DFT results

Crystal & Space group & Theory & Result \\
\hline
Ni3Pt2Si2 & C2/m & r²SCAN & minimum Ni–Si interatomic distance 2.28 angstrom; minimum Pt–Si interatomic distance 2.44 angstrom \\
cubic ErH3 & - & r²SCAN & interband imaginary permittivity ε″ at 0.5 eV 17; interband imaginary permittivity ε″ at 0.75 eV 8.9; interband imaginary permittivity ε″ at 1 eV 6.7; interband imaginary permittivity ε″ at 1.25 eV 6.4; interband imaginary permittivity ε″ at 1.5 eV 7.1; interband imaginary permittivity ε″ at 2 eV 14 \\
Ni3Au2Ga2 & R-3m & r²SCAN & hyperbolic bandwidth 0.00 eV; interband ε2 averaged over 800–2500 nm 29 \\
Mg2Ag8Au & C2/m & r²SCAN & optical reflectivity R at 450 nm 62 %; optical reflectivity R at 550 nm 88 %; optical reflectivity R at 633 nm 92 %; optical reflectivity R at 650 nm 92 % \\
Eu2GeMoO8 & I-4 & HSE06 & calculated minimum vertical gap between the valence and conduction bands 3.10 eV \\
C10H9ClN2O4 & P21 & HSE06 & calculated minimum vertical gap between the valence and conduction bands 3.25 eV; calculated Eg^SOC 3.24 eV \\
CoRhIr2 & I4/mmm & r²SCAN & avg. Bader vol. (Co) 9.5 Å3; avg. Bader vol. (Rh) 13.3 Å3; avg. Bader vol. (Ir) 15.5 Å3 \\
Na3UO4 & I4/mmm & r2SCAN+U & average volume per atom 13.2 Å³ per atom \\
BaH2Te2O8 & P2_1/c & r²SCAN & CBM effective mass 0.58 m_e \\
La2MgNi3P4 & P-4m2 & r²SCAN & ħω_p (intraband, unscreened) 2.68 eV; lowest principal unscreened plasma frequency 2.34 eV; lowest volume plasmon energy Ep 16.34 eV; solar energy absorption of an opaque layer 52 %; daylight transmittance of a 10 nm film 31 %; hyperbolic bandwidth 0.00 eV \\
SrSbS2I & P2_1/m & r2SCAN+rVV10 & conduction-band effective mass along b 0.14 m_e; effective mass of electrons at an angle of 12° to the crystallographic c axis 1.3 m_e; conduction-band effective mass 12° off the bc-plane normal 4.0 m_e \\
La2RhSi3 & P6/mmm & r²SCAN & heat of formation -0.99 eV/atom \\
Ta4VMo5 & P4/mmm & r²SCAN & minimum V–Mo interatomic distance 2.70 angstrom; minimum Ta–Mo interatomic distance 2.77 angstrom \\
ordered Cs0.5Rb0.5C & Pnma & r²SCAN & Cs 5p orbital occupancy per atom 5.9; mean energy of the filled cesium 5p states measured from the valence band edge -8.27 eV; Rb 4p orbital occupancy per atom 6.0; mean energy of the filled rubidium 4p states measured from the valence band edge -10.41 eV; C 2p orbital occupancy per atom 3.3; mean energy of the filled carbon 2p states measured from the valence band edge -1.13 eV \\
monoclinic CsHSO4 & - & r²SCAN & O 2p orbital occupancy per atom 4.9; mean energy of the filled oxygen 2p states measured from the valence band edge -2.69 eV \\
CsMnPO3F3 & P21 & r2SCAN+U & second-order elastic constant C11 47.3 GPa; second-order elastic constant C12 15.9 GPa; second-order elastic constant C13 24.0 GPa; second-order elastic constant C22 74.3 GPa; second-order elastic constant C23 23.6 GPa; second-order elastic constant C33 69.4 GPa \\
Sr6Au3P & P2_1/c & r²SCAN & heat of formation -0.76 eV/atom \\
TiVWMo3 & P21/m & r²SCAN & Mo 4d orbital occupancy per atom 5.3; molybdenum 4d band centre (filled states only, Fermi level at zero) -2.31 eV \\
Zn2In2Ga15 & R-3m & r²SCAN & density of states at the Fermi energy 0.40 per eV per atom \\
Ba6In5 & Immm & r²SCAN & 5d-projected local density of states at the Fermi level per eV per barium atom 0.33; 5s-projected local density of states at the Fermi level per eV per indium atom 0.018; 5p-projected local density of states at the Fermi level per eV per indium atom 0.41 \\
Mn4As3P & Pmm2 & r²SCAN & avg. Bader vol. (Mn) 11.3 Å3; avg. Bader vol. (As) 22.4 Å3; avg. Bader vol. (P) 21.4 Å3 \\
La2Ir4GaGe3 & P-4m2 & r²SCAN & second-order elastic constant C11 209 GPa; second-order elastic constant C12 141 GPa; second-order elastic constant C13 126 GPa; second-order elastic constant C33 230 GPa; second-order elastic constant C44 61.8 GPa; second-order elastic constant C66 40.2 GPa \\
Pd6Pt2Cu & C2/m & r²SCAN & real part of the relative permittivity at 633 nm -19; imaginary part of the dielectric constant at a wavelength of 633 nm 17 \\
Sc2V4Si5 & Ibam & r²SCAN & resistivity–mean free path product along the worst axis 240 ×10⁻¹⁶ Ω m² \\
V4GaSnN2 & P-6m2 & r²SCAN & bulk modulus K 122 GPa \\
K2ZrIrO6 & Fm-3m & r²SCAN & minimum Ir–O interatomic distance 1.92 angstrom; minimum Zr–O interatomic distance 2.09 angstrom; minimum K–O interatomic distance 2.84 angstrom \\
Rb3PtO2 & Pnnm & r2SCAN+rVV10 & hole eff. mass (a direction) 7.1 m_e; hole effective mass along [001] 11 m_e; hole effective mass along the b axis 15 m_e \\
RaGdMn2O5 & P4/mmm & r2SCAN+U & Gd 5d orbital occupancy per atom 1.2; gadolinium 5d band centre (filled states only, Fermi level at zero) -4.55 eV; Gd 4f orbital occupancy per atom 7.1; gadolinium 4f band centre (filled states only, Fermi level at zero) -4.35 eV; Mn 3d orbital occupancy per atom 5.1; manganese 3d band centre (filled states only, Fermi level at zero) -3.92 eV \\
NdPt2 & Fd-3m & r²SCAN & Fermi-level density of states g(EF) in the presence of SOC 0.26 per eV per atom \\
RbAgF4 & I4/mcm & r2SCAN shifted to the HSE06 gap & direct-transition absorption onset at α = 1 × 10⁴ cm⁻¹ 4.31 eV; calculated onset energy in excess of the band gap Eg 0.31 eV; direct-transition absorption onset at α = 10 × 10⁴ cm⁻¹ 5.27 eV; absorption coefficient at 589 nm from direct transitions 0.00 per μm; theoretical maximum power conversion efficiency of a 0.5 μm thick solar cell from direct absorption 0.0 % \\
VWMo & C2/m & r²SCAN & optical reflectivity R at 450 nm 58 %; optical reflectivity R at 550 nm 57 %; optical reflectivity R at 633 nm 58 %; optical reflectivity R at 650 nm 59 % \\
BaMn2Al9 & P6/mmm & r²SCAN & resistivity–mean free path product along the worst axis 28.8 ×10⁻¹⁶ Ω m²; current spin polarization -14 % \\